Calculated properties

PBEsol predicts that Al2In4As5P [P1] (remark: doubtful: it includes the strain energy of another functional's geometry) has an alloy formation enthalpy from the Cm parent compounds In6As5P and Al6As5P of 2.968 meV atom⁻¹.